Simulation summary

HfAlC2(110) surface (P4/mmm), 11.3 Å thick film; r²SCAN; electronic density of states near the Fermi level (within about 0.2 eV): 0.571 states/eV per atom
In2Ga3AlAs6 (P2), Sn substituting for Ga (site 1 of 2), 1 in 6; HSE06; calculated max. energy gap near E_F: 0.719 eV; calculated energy of the lowest unoccupied state relative to the highest occupied state: 0.000 eV
Ba2AgAuAs2 (P-6m2), V_Ag^0, supercell size: 24 atoms, reference: pure elements; r²SCAN; formation enthalpy: 0.6 eV
Zr3AgZn2 (P4/mmm), vanadium replacing Zr (13-fold site), 1 of 12 replaced; MS-PBEl; electronic density of states near the Fermi level (within about 0.4 eV): 0.854 states/eV per atom; degree of spin polarisation around E_F: 1.21 %; maximum site-projected spin moment: 2.139 Bohr magnetons